Simulation summary

- Ba2Sc2O5 (I4/mmm): a learned potential, on a structure that the potential relaxed and DFT didn't MLIP-relaxed volume (no DFT relaxation) 16.01 Å^3/atom, E_f (MLIP energy and geometry, not DFT-relaxed) -3.493 eV atom⁻¹, MLIP energy above competing phases (MLIP-relaxed structure, no DFT relaxation) 55 meV/atom
- Sr2MgCdAs2Se (R3m): r²SCANh formation energy from the elements -1.41 eV atom⁻¹
- MgCuGaSn3As6 (P21), element: Sn: r²SCAN+rVV10 range of ¹¹⁹Sn Mössbauer isomer shifts across sites 0.01 mm/s, peak separation of the ¹¹⁹Sn quadrupole doublet 1.55 mm/s
- Mg3Pt7Au4 (Cmmm): r2SCAN B0 177 GPa
- Fe5Co4Ge (Cmmm), pair: Co Fe: PET-OMATPES scaled to r²SCAN, in a cluster expansion on structures that the potential relaxed and DFT didn't order–disorder temperature TOD from a cluster expansion fitted to ML-potential energies and scaled to DFT 1370 K, antisite defect fraction xAS(1000 K) from a DFT-scaled MLFF cluster expansion 11.4 %, E_ord (MLIP-CE, scaled to DFT) 81 meV/atom
- YMg5Zn14O(OH)20F19 (P1): r2SCAN formation energy from the elements -2.06 eV atom⁻¹
- dinickel germanide (Ni2Ge) (P4/nmm), (001) surface: the study of adsorption in HSE06+D4 (starting from r²SCAN's structures) energy of adsorption of hydrogen from D4-corrected HSE06 0.27 eV, CO adsorption energy (HSE06+D4) -1.67 eV, E_ads(H) − E_ads(CO) (HSE06+D4) 1.93 eV
- MoIn26P27 (F-43m): r²SCAN+rVV10 total magnetic moment per atom 0.00 Bohr magnetons per atom
- Bi8PdO8Br12 (C2/m): r²SCAN+rVV10 total magnetic moment per atom 0.00 Bohr magnetons per atom
- HfTi2Ir5 (Amm2), (111) surface, sites: 2: RPA, on RPBE's structures adsorption energy of CO in the random phase approximation -2.69 eV
- BiInSn6Te8 (R3m): r2SCAN formation energy from the elements -0.27 eV atom⁻¹
- Li2SnSe3 (Cmc21): r²SCAN+rVV10 total magnetic moment per atom 0.00 Bohr magnetons per atom
- Dy3CdO2(BH4)2Br3F2 (P3): r²SCAN+rVV10 formation energy from the elements -1.64 eV atom⁻¹
- (111) LaAsTe surface (Pnma): r²SCAN+rVV10 specific surface energy 0.81 J m⁻²
- Ba4Ta7O15 (P4/mmm): r2SCAN formation energy from the elements -2.95 eV atom⁻¹
- Zn2AlO2(BO3) (Pbam), (201) surface: r2SCAN specific surface energy 0.96 J m⁻²